Computed values

Formula; Symmetry; Theory; me* [m_0]
Li₂SrCaMg₂Si₂N₆; C2, #5; r2SCAN; 0.99
Mg₂GeSi₂O₈; C2/m, #12; r2SCAN; 0.43
MgCdZn₂Se₃S; Cm, #8; PBEsol; 0.11
CsPbIBr₂ (cesium lead iodide dibromide); Cmc2₁, #36; r2SCAN; 0.57